Computed values

We ran DFT-LDA on an NbOI2-type monolayer of NbOCl2 at the transition state of uniform polarization reversal (doped by two symmetric gates, carriers at 300 K, atoms held fixed) (remark: not checked against measurements) and found that its electronic free energy relative to its polar form with 10×10¹³ holes per cm² is 4.7 meV per 8-atom cell, its electronic free energy relative to its polar form with 3×10¹³ holes per cm² is 3.34 meV per 8-atom cell, its electronic free energy relative to its polar form with 1×10¹³ holes per cm² is 2.9 meV per 8-atom cell, its electronic free energy relative to its polar form with no carriers is 2.68 meV per 8-atom cell, its electronic free energy relative to its polar form with 1×10¹³ electrons per cm² is 1.45 meV per 8-atom cell and its electronic free energy relative to its polar form with 3×10¹³ electrons per cm² is -1.00 meV per 8-atom cell.